Computed values

DFT-LDA gives orthorhombic radium palladium oxide Ra2PdO3 in Immm a D(E) averaged from about 0.2 eV below to about 0.2 eV above E_F of 0.215 states/eV per atom.

DFT-LDA predicts that the (11-20) surface of Sc2AuGa3 in P3m1 (10.8 Å film) has a D(E) averaged from about 0.2 eV below to about 0.2 eV above E_F of 0.611 states/eV per atom.

r²SCAN predicts that a (0001) slab of rhombohedral scandium iridium silicide Sc4Ir2Si in R-3m (slab thickness = 14.6 Å) has a D(E) averaged from about 0.2 eV below to about 0.2 eV above E_F of 0.532 states/eV per atom.

HSE predicts that a (110) slab of tetragonal V-W-Pd compound VWPd4 in P4/mmm (slab thickness = 5.8 Å) has a D(E) averaged from about 0.2 eV below to about 0.2 eV above E_F of 0.546 states/eV per atom.

r²SCAN predicts that a (10-10) slab of trigonal lanthanum scandium platinum germanide LaScPt2Ge2 in P-3m1 (slab thickness = 11.3 Å) has a D(E) averaged from about 0.2 eV below to about 0.2 eV above E_F of 0.556 states/eV per atom.

HSE gives a (010) slab of triclinic Pd-Au-Ag compound Pd5Au4Ag2 in P-1 (slab thickness = 4.8 Å) (remark: doubtful) a D(E) averaged from about 0.2 eV below to about 0.2 eV above E_F of 0.382 states/eV per atom.

HSE gives a (110) slab of scandium copper sulfide Sc2CuS (≈10-Å-thick layer, indices in the ordered crystal's lattice basis) a D(E) averaged from about 0.2 eV below to about 0.2 eV above E_F of 0.481 states/eV per atom.

HSE12s predicts that a (11-20) slab of hexagonal V4GeSiN2 in P-6m2 (slab thickness = 4.4 Å) has a D(E) averaged from about 0.2 eV below to about 0.2 eV above E_F of 0.340 states/eV per atom.

r²SCAN+rVV10 gives a (10-10) slab of rhombohedral Sr-Ni-Cu compound SrNiCu2 in R-3m (slab thickness = 3.6 Å) a D(E) averaged from about 0.2 eV below to about 0.2 eV above E_F of 0.907 states/eV per atom.

GGA-PBEsol gives a (10-10) slab of hexagonal indium aluminum carbide InAl2C in P63/mmc (slab thickness = 13.5 Å) a D(E) averaged from about 0.2 eV below to about 0.2 eV above E_F of 0.241 states/eV per atom.

GGA-PBEsol predicts that tetragonal Sc-Co-Pd compound Sc5Co4Pd in P4/mmm has a D(E) averaged from about 0.2 eV below to about 0.2 eV above E_F of 0.619 states/eV per atom.

GGA-PBEsol predicts that a (100) slab of tetragonal cerium platinum silicide CePtSi in I41md (slab thickness = 4.1 Å) has a D(E) averaged from about 0.2 eV below to about 0.2 eV above E_F of 2.906 states/eV per atom.

r²SCAN predicts that the (110) surface of RuNi4Al5 in P4/mmm (6.2 Å film) has a D(E) averaged from about 0.2 eV below to about 0.2 eV above E_F of 0.497 states/eV per atom.

HSE gives a (110) slab of tetragonal Hf5CN4 in I4/mmm (slab thickness = 9.0 Å) a D(E) averaged from about 0.2 eV below to about 0.2 eV above E_F of 0.180 states/eV per atom.

HISS predicts that the (001) surface of Ag2Te3 in Immm (5.0 Å film) has a D(E) averaged from about 0.2 eV below to about 0.2 eV above E_F of 0.586 states/eV per atom.

DFT-LDA predicts that a sheet of ThBrCl in P21/m (1 layer) has a D(E) averaged from about 0.2 eV below to about 0.2 eV above E_F of 0.487 states/eV per atom.

GAM predicts that orthorhombic Rh-Co compound Rh3Co7 in Amm2 has a D(E) averaged from about 0.2 eV below to about 0.2 eV above E_F of 0.871 states/eV per atom, a spin polarization near E_F of -66.75 % and a largest local spin magnetic moment μ_spin of 1.950 μB.

GGA-PBEsol gives a (100) slab of Ti-Pd-Ag compound Ti2Pd2Ag (~15 Å thick, indexed on the ordered crystal's axes, outermost Pd replaced by Ni) a D(E) averaged from about 0.2 eV below to about 0.2 eV above E_F of 1.098 states/eV per atom, a spin polarization near E_F of 4.85 % and a largest local spin magnetic moment μ_spin of 0.455 μB.

r²SCAN+SOC predicts that a (10-11) slab of rhombohedral Pd-Cu-In compound Pd2CuIn4 in R-3m (slab thickness = 10.9 Å) has a D(E) averaged from about 0.2 eV below to about 0.2 eV above E_F of 0.370 states/eV per atom.

r²SCAN+D3(BJ) predicts that tetragonal TaSiTe in P4/nmm has a D(E) averaged from about 0.2 eV below to about 0.2 eV above E_F of 0.389 states/eV per atom.

GGA-PBEsol gives a (100) slab of monoclinic strontium iridium silicide Sr2Ir2Si in C2/c (slab thickness = 9.6 Å) a D(E) averaged from about 0.2 eV below to about 0.2 eV above E_F of 0.722 states/eV per atom.

r²SCAN gives the (110) surface of Sc5Al3 in P4/mmm (6.6 Å film) a D(E) averaged from about 0.2 eV below to about 0.2 eV above E_F of 1.141 states/eV per atom.

GGA-PBEsol gives a (110) film of ScRu2Bi (about 9 Å thick, with Fe for the outermost Ru) a D(E) averaged from about 0.2 eV below to about 0.2 eV above E_F of 0.941 states/eV per atom, a spin polarization near E_F of -8.64 % and a largest local spin magnetic moment μ_spin of 2.502 μB.

MS-B86bl predicts that a (001) slab of barium tin copper selenide BaSnCuSe3 (~9 Å thick, indexed on the ordered crystal's axes, outermost Se replaced by Te) has a D(E) averaged from about 0.2 eV below to about 0.2 eV above E_F of 0.287 states/eV per atom.